Simulation summary

crystal & symmetry & method & remark & result \\
\hline
ZnSeF6 & R-3 & r²SCAN+rVV10 & - & density 4.33 g/cm³; energy above competing phases 118 meV/atom; cohesive energy 3.22 eV/atom \\
O5Ru2Zn2 & Pca21, no. 29 & r2SCAN & - & magnetic moment 0.0 μB/atom \\
Mg3O2Se & P63/mcm, no. 193 & r²SCAN+rVV10 & - & density 2.88 g/cm³; energy above competing phases 347 meV/atom; cohesive energy 4.47 eV/atom \\
ThCrSiN & P4/nmm & r2SCAN & the magnetic order is undecided & largest atomic moment 2.95 μB; magnetisation 0.47 T; size of the spin polarisation at Fermi level 100 %; lead of parallel spins over the best other order 0.0 meV per magnetic atom \\
CuLiNi3O8 & R-3m, no. 166 & r²SCAN+U & - & shear modulus 49 GPa; Young's modulus 122 GPa \\
Mg3NbO5 & P321, no. 150 & r2SCAN & - & density 4.33 g/cm³; energy above competing phases 81 meV/atom; cohesive energy 5.72 eV/atom \\
Mg6O8Tc & Fm-3m, no. 225 & HSE06 & - & theoretical band gap 3.5 eV \\
SrAs2O6 & P63/mcm & r²SCAN+rVV10 & - & shear modulus 64.1 GPa; Young's modulus 165 GPa \\
AuF6Y & P21/c, no. 14 & r2SCAN & - & density 6.11 g/cm³; energy above competing phases 17 meV/atom; cohesive energy 4.42 eV/atom \\
Ti5As2 & Pmc21 & PET-OMat, harmonic, on a structure that the potential relaxed and DFT didn't & - & lowest optical phonon at Γ (negative if imaginary) by a learned potential 56 cm⁻¹; highest phonon at Γ without the LO shift by a learned potential 345 cm⁻¹; lowest phonon among the waves that double the cell (negative if imaginary) by a learned potential 27 cm⁻¹; most imaginary phonon (negative, or 0 if there is none) by a learned potential 0 cm⁻¹; top of the phonon spectrum by a learned potential 345 cm⁻¹; mean phonon frequency by a learned potential 210 cm⁻¹ \\
Ga2HfN5Ta & Pca21, no. 29 & r2SCAN & - & formation energy -1.1 eV/atom \\
BCr3Zn & Cmcm, no. 63 & r2SCAN & - & formation energy -0.1 eV/atom \\